First-principles data

Compound & Space group & System & Theory & Remark & Formation energy [eV] \\
\hline
LaY2AlC & P4/mmm & neutral C vacancy, 40-atom cell, from the pure elements & r2SCAN+SOC & - & 1.20 \\
TaNb$_2$CN$_2$ & #156 & neutral Nb-on-Ta antisite (site 2 of 2), 48-site supercell, all Δμ = 0 relative to the elemental phases & r2SCAN-L & doubtful: it includes the strain energy of another functional's geometry & -0.12 \\
Ti$_2$Pd$_5$ & #2 & neutral Pd-site vacancy (next to 9 Pd and 3 Ti), 28-atom host supercell, Pd-rich regime & mBEEF & doubtful: it includes the strain energy of another functional's geometry & 1.72 \\
Fr$_2$NaTlCl$_6$ & #225 & neutral Na-on-Tl antisite, 40-site supercell, all Δμ = 0 relative to the elemental phases & HSE06 hybrid DFT & doubtful: it includes the strain energy of another functional's geometry & 2.80 \\
Cd4SnS4Se & Cm & neutral S vacancy (site 3 of 4), 30-atom cell, from the pure elements & MACE-MPA-0 (machine-learned potential) & - & 1.75 \\
LaAl$_2$Si$_2$ & #164 & neutral Al-on-Si antisite, 45-site supercell, all Δμ = 0 relative to the elemental phases & DFT (PBEsol) & - & 0.94 \\
Hf$_5$Zn$_3$ & #123 & neutral Zn-site vacancy (8-fold site), 32-atom host supercell, Hf-rich regime & DFT (PBEsol) & - & 1.11 \\
Cs$_2$ZrSe$_3$ & #63 & neutral Zr-site vacancy, 24-site supercell, all Δμ = 0 relative to the elemental phases & r2SCAN meta-GGA & - & 7.57 \\
CaNi$_5$ & #191 & neutral H interstitial, 36-atom host supercell, Ni-rich regime & PET-OMat-S (machine-learned potential) & - & -0.17 \\
CsKS & P4/nmm & neutral O interstitial, 24-atom cell, from the pure elements & MACE-MPA-0 (machine-learned potential) & - & -1.58 \\
Hf$_2$CN & #160 & neutral C self-interstitial, 28-site supercell, all Δμ = 0 relative to the elemental phases & r2SCAN meta-GGA & - & 1.15 \\
La-Ru-Ir-Pt compound La₈RuIrPt₂ & P2/m, no. 10 & neutral La vacancy (V_La) (next to 1 Ir and 2 Pt), 24-atom cell, from the pure elements & optB88-vdW & doubtful: it includes the strain energy of another functional's geometry & 2.57 \\
V13Pd3 & Amm2 & neutral V vacancy (site 1 of 7), 32-atom cell, V-rich & PET-MAD-S 1.6 (machine-learned potential) & - & 2.66 \\
ZrSn$_2$Se$_6$ & #164 & neutral Sn-on-Zr antisite, 36-site supercell, all Δμ = 0 relative to the elemental phases & r2SCAN+rVV10 & - & 3.94 \\
FrRb$_2$Ag$_3$Sb$_2$ & #166 & neutral Fr-on-Rb antisite, 32-site supercell, all Δμ = 0 relative to the elemental phases & DFT (PBEsol) & - & 0.20 \\
MoOCl$_3$ & #5 & neutral O-site vacancy, 30-site supercell, all Δμ = 0 relative to the elemental phases & rVV10 & - & 3.69 \\
BaCdOPo & #186 & neutral Ba self-interstitial, 32-site supercell, all Δμ = 0 relative to the elemental phases & r2SCAN+D3(BJ)-ATM & doubtful: it includes the strain energy of another functional's geometry & 1.90 \\
Ta$_3$GeN & #63 & neutral Ta-site vacancy (17-fold site), 30-site supercell, all Δμ = 0 relative to the elemental phases & DFT (PBEsol) & - & 1.90 \\
Y$_2$ZrN$_3$ & #139 & neutral O interstitial, 30-site supercell, all Δμ = 0 relative to the elemental phases & BEEF-vdW & doubtful: it includes the strain energy of another functional's geometry & -1.16 \\
TiTaIr$_2$ & #123 & neutral Ti-site vacancy, 32-site supercell, all Δμ = 0 relative to the elemental phases & r2SCAN meta-GGA & - & 2.41 \\
Zn$_8$SeTe$_7$ & #156 & neutral Te-site vacancy (site 2 of 7), 48-site supercell, all Δμ = 0 relative to the elemental phases & HSE06 hybrid DFT & doubtful: it includes the strain energy of another functional's geometry & 3.32 \\
MoCoPt$_{14}$ & #123 & neutral Mo-on-Pt antisite (site 5 of 5), 32-site supercell, all Δμ = 0 relative to the elemental phases & SevenNet-0 (machine-learned potential) & - & -1.22 \\
ScTiCu4GaAl & P4/mmm & neutral Al vacancy, 32-atom cell, from the pure elements & HSE06 hybrid DFT & doubtful: it includes the strain energy of another functional's geometry & 3.06 \\
Zr$_5$Zn$_2$Sn & #69 & neutral Zr-on-Zn antisite, 32-site supercell, all Δμ = 0 relative to the elemental phases & PET-OMat-S (machine-learned potential) & - & 0.65 \\
Ca$_2$Pt$_2$Ge & #43 & neutral Ge-on-Pt antisite, 30-site supercell, all Δμ = 0 relative to the elemental phases & r2SCAN meta-GGA & - & 1.51 \\
In$_3$Ga$_3$SeTe$_5$ & #8 & neutral Ga-on-In antisite (site 1 of 3), 36-site supercell, all Δμ = 0 relative to the elemental phases & OFR2 & doubtful: it includes the strain energy of another functional's geometry & 0.05 \\
Ca$_3$In$_4$Ge$_2$ & #157 & neutral In-site vacancy (9-fold site), 27-site supercell, all Δμ = 0 relative to the elemental phases & MACE-MPA-0 (machine-learned potential) & - & 0.39 \\
Ti$_4$AlGeC$_2$ & #187 & neutral Ge-site vacancy, 32-site supercell, all Δμ = 0 relative to the elemental phases & DFT (PBEsol) & - & 2.53 \\
NbWS$_3$Te & #6 & neutral Te-on-W antisite, 36-site supercell, all Δμ = 0 relative to the elemental phases & r2SCAN+D3(BJ) & - & 3.92 \\
MgZn$_7$Se$_2$Te$_6$ & #1 & neutral Se-on-Te antisite (site 5 of 6), 32-site supercell, all Δμ = 0 relative to the elemental phases & r2SCAN meta-GGA & - & -0.72 \\
Cd$_6$S$_5$Se & #146 & neutral Se-on-S antisite (site 1 of 3), 24-site supercell, all Δμ = 0 relative to the elemental phases & r2SCAN+D3(BJ)-ATM & - & 0.25 \\
CsAgAu$_2$Se$_2$ & #12 & neutral Se-on-Ag antisite, 36-site supercell, all Δμ = 0 relative to the elemental phases & PET-OMat-S+D3(BJ) (machine-learned potential) & doubtful: it relaxed to a cell whose proportions differ from the given one's by over 8% & 0.70 \\